r²SCAN+rVV10 with PBEsol's Born charges and ε∞ gives perovskite GdScO3 ((001) film at +3% biaxial strain, space group Cc, pseudocubic axes a ≤ b, single domain at 0 K and fixed strain) (remark: not checked against measurements) a relative permittivity normal to the film between −1 and +1 MV/cm of 18.1, an electric-field-induced polarisation at 1 MV/cm along the stiffer of the two film-normal directions of 1.52 μC/cm² and a stored energy density at an out-of-plane field of 1 MV/cm in the stiffer direction of 0.73 J/cm³.

r²SCAN on r²SCAN+rVV10 geometries gives an S atom (bonded to H and C, and to 2 Ru of the surface) of intact adsorbed HexSH on bare Ru(0001) surface (coverage 0.99 per nm²) (remark: at best metastable, as a reacted form is lower) a Bader charge on S in the ground state of -0.03 e, a S Bader charge (core-hole state, incl. hole charge) of -0.24 e and a Bader electrons gained by the adsorbate upon core-hole creation (overestimates the charge transfer) of 0.81.

rev-vdW-DF2 predicts that Si3H8 on Si-terminated CoSi2(111) (remark: an adsorbed state has a lower form, perhaps behind a barrier) has a Si-H bond length of the adsorbed species of 1.50 Å and an adsorbate Si–Si bond length of 2.35 Å.

ωB97M-V//ωB97X-D3(BJ) predicts that gaseous WSF4 (name: tetrafluorosulfidotungsten) has a proportion of W 5d character in the extra electron's orbital in the optimised anion structure of 72 %, a proportion of F 2p character in the extra electron's orbital in the optimised anion structure of 22 %, a proportion of the added electron's orbital lying outside the occupied shells of the free atoms at the optimized anion geometry of 6 % and an excess-electron orbital RMS radius (optimised anion) of 1.3 Å.

r²SCAN-D4//PBE0-D3(BJ) gives the gas-phase reaction CrI → Cr + I a ΔH_diss(298 K) of the bond of 248.7 kJ/mol.

B3LYP-D4/C-PCM predicts that the first transition state in the aqueous oxidation of the Si-Si bond of Si(SiH3)2(OH)-SiH3 (a cluster model of silicon) by H2SO5 (3 further explicit waters, etchant at 1 mol/L, its parts already together, multistep oxidation; at this point: Si-O forms and H transfer) has a length of the Si–Si bond to the leaving group of 2.356 Å, an unsigned wavenumber of the imaginary mode of 151 1/cm, a bond-forming Si–O distance of 2.118 Å and an entering group–reaction centre–leaving group angle of 83 °.

DFT-HSE06 gives an ordinary bond between two Si atoms with extra O close to where SiO2 meets the (001) face of silicon (interface model 3) (1.6 Å into the Si from interface 1) (remark: one site in one model; one charge is only metastable; this method missed its lab check) a (+1/0) charge transition level above the Si VBM of -1.24 eV.

r²SCAN+rVV10 gives the ligand transfer Cl* + HCOOH → HCOO* + HCl, which hands HCOO to a top Mg atom (originally bonded to 5 Cl) on MgCl2(10-14) (1.56 nm² cell) a d_O-Mg (new bond, product) of 1.93 Å.

ωB97M-V/SMD//B3LYP-D4 gives rupture of the Si–O linkage of Si(OSiH3)(OH)2-OSiH3 (a molecular model of SiO2) on attack by HF together with HCl in water (3 further explicit waters, etchant at 1 mol/L, its parts already together, associative path) (remark: this method missed its lab check) a G(product complex) − G(separated reactants) at 25 °C of 8.6 kJ/mol.

r²SCAN-D4/SMD//B3LYP-D4 with no outer waters and a literature proton hydration energy predicts that the aqueous equilibrium C3H12N2²⁺ ⇌ C3H11N2⁺ + H⁺ (ligand, in any protonation state: 1,3-diaminopropane) (remark: the same calculation in ωB97M-V/SMD missed its lab check; the method's mean absolute error on like measurements is 3.4 log units) has an acidity constant pK_a at 25 °C of 6.9.

HSE06 on r²SCAN geometries gives an O atom (bonded to 1 In and 3 Zn; 3.77 Å from the defect) at an O vacancy holding one H (charge -1; as H on metal; the missing O was bonded to 1 In and 3 Zn; nearest metals Zn at 1.5 Å, Zn at 1.8 Å, In at 2.0 Å, Zn at 2.5 Å and Zn at 3.1 Å) in amorphous In-Zn oxide (In:Zn = 1:3) (remark: such values missed their lab check; a learned potential made the glass; it may ionize in a larger cell; metals trap two of the electrons, and in HSE06 such forms are almost never as stable as charge +1) a C_Q(¹⁷O) of 5.64 MHz.

DFT-PBEsol predicts that polar orthorhombic HfO2 with Ce substituting for 18.8% of the cations (stress-free, one quasi-random Hf26Ce6O64 cell) (remark: not checked against measurements) has an ε∞ (mean) of 5.67.

harmonic transition-state theory on RPBE//rev-vdW-DF2 gives splitting of HCOOH* into co-products HCO* and OH* on the (110) face of tungsten a log10(k1/s⁻¹), forward step, T = 200 °C of 11.5, a log10(k1/s⁻¹), forward step, T = 300 °C of 11.9, a log10(k1/s⁻¹), forward step, T = 400 °C of 12.1, a common logarithm of the rate constant of the back reaction in s⁻¹ per site, at 300 °C and unit coverages of -1.2 and a log10 of the reactive sticking probability at 300 °C of -0.1.

RPBE//r²SCAN+rVV10 gives the reaction Zr* + 4 F* + 4 SiCl4(g) → Zr vacancy + ZrCl4(g) + 4 SiFCl3(g) at a top Zr atom (originally bonded to 6 F) on glassy ZrF4 (1.39 nm² cell) (remark: r2SCAN+rVV10 missed its lab check on which materials etch; one site of one small amorphous model) an overall reaction energy per removed atom of 0.46 eV.

r²SCAN + Landauer transport gives interstitial N at the Σ3 (112)[1-10] symmetric tilt grain boundary in L12 Al3Sc (1.22 solute atoms per nm²) (remark: this method missed its lab check on pure metals' clean boundaries; may not be converged) an additional specific resistance due to the solute of 0.19 fΩ m², an ASR (area-specific resistance) of 1.97 fΩ m², a ⟨R⟩, average electron reflection probability of 52.5 % and a Landauer conductance per unit area of 0.2668 ×10¹⁵ S/m².

HSE06+D3(BJ) gives an O dangling bond (backed by two Hf) near the interface of amorphous HfO2 on monolayer WSe2 (1.6 Å into the amorphous HfO2 from interface 1) (remark: one site in one model) a net magnetic moment (spin only) in charge state -1 of 0.00 Bohr magnetons, a distance from the O atom to its nearest bonded neighbor, Hf, in the -1 charge state of 1.975 Å and an IAO-based partial atomic charge on O at total charge -1 of -0.76 e.

LDA on r²SCAN+rVV10 geometries gives a free-standing (001) film of 6 cation layers cut from polar orthorhombic (Pca21) ZrO2 (polar axis c, at -3% biaxial strain, with 1 × (OH⁻ added on the positive face and H⁺ added on the negative face) per 25 Å² cell) (remark: not checked against measurements; sensitive to the arrangement of H) a difference in vacuum energy level, positively poled face minus negatively poled face of -0.71 eV.

harmonic transition-state theory on rev-vdW-DF2 gives the fragmentation of surface-bound Mo(HF)(NH) into surface-bound Mo(NH) and HF on the (001) face of beta-Mo2N terminated by molybdenum and nitrogen (remark: this method missed its lab check on barriers; the program warned about an electronic state) a common logarithm of the rate constant of the back reaction in s⁻¹ per site, at 300 °C and unit coverages of 11.0.

ωB97M-V/SMD//B3LYP-D4 gives the Sc-O hydrolysis step in acidic wet etching of Sc2O3 (modeled by the ScF2(H2O)-OSc(OH)2(H2O) cluster) with aqueous H3O⁺ (3 further explicit waters, etchant at 1 mol/L, hydrolysis) (remark: this method missed its lab check; includes the metal's uptake of water; the metal may hold too few waters; forms with a further bridge, which can be much lower, were left out) a ΔG of the reactant complex vs. separated reactants (25 °C) of -110.7 kJ/mol, a ΔGTS relative to the free reactants for Sc–O bond scission at 25 °C of -53.2 kJ/mol and a G(product complex) − G(separated reactants) at 25 °C of -98.8 kJ/mol.

PBEsol on HSE06 geometries predicts that substitutional As on the Al site in wurtzite aluminum nitride (P6_3mc, #186) (charge -3, spin 1/2, about C1 symmetry) (remark: this charge is never the stable one) has a spin population summed over all Al atoms of 0.19 electrons, a spin population summed over all As atoms of 0.41 electrons and a spin population summed over all N atoms of 0.40 electrons.

detailed balance with unit sticking on optB88-vdW//rev-vdW-DF2 gives MoBr3 adsorbed on Mo/Si-terminated tetragonal MoSi2(110) (remark: the same calculation in rev-vdW-DF2 missed its lab check on binding energies) a lg(k_des/s⁻¹) at T = 200 °C of -34.7, a lg(k_des/s⁻¹) at T = 300 °C of -25.5 and a lg(k_des/s⁻¹) at T = 400 °C of -19.0.

DFT-PBEsol predicts that W2B (I4/mcm) (r2SCAN structure) (remark: the lattice has imaginary phonons at 295 K in one or more functionals) has an average Fermi velocity of 5.92 ×10⁵ m/s.

HSE06+rVV10 on r²SCAN+rVV10 geometries predicts that one Mo atom on suspended single-layer 1H-WSe2 with a pair of neighbouring V_Se in the upper face (remark: the same calculation in r2SCAN+rVV10 missed its lab check) has a maximum binding energy over all sites, relative to the free atom (positive = bound) of 4.15 eV and a relative energy of the deepest site (zero: adatom on pristine sheet) of -3.39 eV.

DFT-r2SCAN predicts that an O atom (bonded to 3 In; 3.48 Å from the defect) at interstitial H (charge +1; as a hydroxyl; nearest metals Zn at 2.3 Å, Zn at 2.3 Å, In at 2.6 Å, In at 2.9 Å and In at 3.0 Å) in amorphous In-Ga-Zn oxide (In:Ga:Zn = 3:1:2) (remark: not checked against measurements; a learned potential made the glass; without the cell's charged background, about 0.2 eV higher per unit of positive charge; with the core hole its sign may differ) has an initial-state O 1s binding energy relative to the average for oxygen in the defect-free film of -0.12 eV and an initial-state contribution to the O 1s binding energy shift, referenced to the same atom with no defect present of 0.31 eV.

r²SCAN on r²SCAN+rVV10 geometries predicts that a C atom (bonded to 2 C and F; one of 2 alike) of intact adsorbed hexafluorobutadiene on clean (010) face of orthorhombic NiSi (Pnma, shortest axis b) (coverage 0.89 per nm²) (remark: the thin slab distorts; the surface is metastable, as it has a lower form; at best metastable, as a reacted form is lower) has a Bader charge on C in the ground state of 0.72 e, a C Bader charge (core-hole state, incl. hole charge) of -0.49 e and a Bader electrons gained by the adsorbate upon core-hole creation (overestimates the charge transfer) of 0.64.

r²SCAN+rVV10 predicts that one He atom in carbon-doped oxide (SiCOH) with one CH3 per Si (amorphous Si22C22O33H66 model) (at one cell's bottleneck, centred 1.64 Å from the nearest atom of the undisturbed glass, closest contact He to H 2.29 Å, at the transition state) (remark: the glass is a bond-switching model; the top is approximate, as no saddle converged) has a highest harmonic eigenfrequency of the guest with the glass immobilised of 210 1/cm and a harmonic vibrational frequency of the guest's 2nd highest mode with the glass atoms frozen of 170 1/cm.

r²SCAN+rVV10 predicts that a free-standing (001) film of 8 cation layers cut from monoclinic (P21/c) Hf0.5Zr0.5O2 (Hf and Zr in alternate planes, in-plane lattice relaxed, with areas as cut, bare) (remark: not checked against measurements) has a mean metal–ligand bond distance ⟨d⟩ in metal layer 1 numbered from the termination with the higher vacuum level of 2.054 Å, a mean metal–ligand bond distance ⟨d⟩ in metal layer 2 numbered from the termination with the higher vacuum level of 2.115 Å, a mean metal–ligand bond distance ⟨d⟩ in metal layer 3 numbered from the termination with the higher vacuum level of 2.121 Å, a mean metal–ligand bond distance ⟨d⟩ in metal layer 4 numbered from the termination with the higher vacuum level of 2.122 Å, a mean metal–ligand bond distance ⟨d⟩ in metal layer 5 numbered from the termination with the higher vacuum level of 2.124 Å and a mean metal–ligand bond distance ⟨d⟩ in metal layer 6 numbered from the termination with the higher vacuum level of 2.119 Å.

harmonic transition-state theory on optB88-vdW//rev-vdW-DF2 gives CH2C* + O* -> CHC* + OH* on Ir (111) (remark: the same calculation in rev-vdW-DF2 missed its lab check on barriers) a common logarithm of the rate constant of the forward reaction in s⁻¹ per site, at 200 °C and unit coverages of -2.7, a common logarithm of the rate constant of the forward reaction in s⁻¹ per site, at 300 °C and unit coverages of 0.1, a common logarithm of the rate constant of the forward reaction in s⁻¹ per site, at 400 °C and unit coverages of 2.0 and a common logarithm of the rate constant of the back reaction in s⁻¹ per site, at 300 °C and unit coverages of 7.7.

DFT-r2SCAN gives an In atom (neighbours O at 2.06, 2.07, 2.08, 2.17 and 2.23 Å; nearest metal Ga at 3.05 Å; 2.83 Å from the defect) at an O vacancy holding two H (charge +1; as two H on metals; the missing O was bonded to 1 In and 3 Zn; nearest metals Zn at 1.8 Å, Zn at 2.1 Å, In at 2.1 Å, Zn at 2.6 Å and Zn at 3.5 Å) in amorphous In-Ga-Zn oxide (In:Ga:Zn = 1:1:2) (remark: a learned potential made the glass; this method's Ga and In couplings were 30 to 70% too small in two measured radicals; the isotropic part lacks core polarization; this form is never the stable one in HSE06) a ¹¹⁵In isotropic hyperfine coupling constant of -34.6 MHz, an A_min(¹¹⁵In) (hyperfine principal value of smallest magnitude) of -33.8 MHz, a principal ¹¹⁵In hyperfine coupling constant of intermediate magnitude of -34.5 MHz and a ¹¹⁵In hyperfine interaction along the principal axis of strongest coupling of -35.4 MHz.

DFT-r2SCAN gives an O atom (neighbours Zn at 1.92 Å (which has 4 O), Zn at 1.99 Å (4 O), Zn at 2.11 Å (4 O), In at 2.12 Å (4 O); 2.94 Å from the defect) at an O vacancy (charge +1; the missing O was bonded to 1 In and 3 Zn; nearest metals In at 2.2 Å, Zn at 2.4 Å, Zn at 2.5 Å, Zn at 2.6 Å and Zn at 3.3 Å) in amorphous InZnO_x (In/Zn = 1/2) (remark: a learned potential made the glass; the structure isn't a minimum in HSE06; it may ionize in a larger cell; this form is never the stable one in HSE06) a Ns↑ − Ns↓ in the atom's PAW sphere of 0.007 electrons and an atomic p spin population (PAW sphere) of 0.074 electrons.

PBE0-D3(BJ) predicts that the gas-phase reaction GaEt3(NMe3) → GaEt3 + NMe3 has a r(Ga-N), leaving ligand, reactant geometry of 2.207 Å, a Wiberg-Mayer bond order to the leaving group (total) of 0.38, a relaxed force constant of the dissociating bond of 65 N/m, a q_Bader(LG), reactant (LG = leaving group) of 0.10 e and an electronic dissociation energy to frozen fragments of 113 kJ/mol.

rev-vdW-DF2 predicts that the reaction Ru(Me-amd)(CO)* → Ru(CO)* + Me-amd* on Ru/Si-terminated CsCl-type RuSi(110) (Me-amd: N,N'-dimethylacetamidinate) (remark: this method puts whole depositions too far uphill) has an energy of reaction with all species adsorbed separately of 0.68 eV.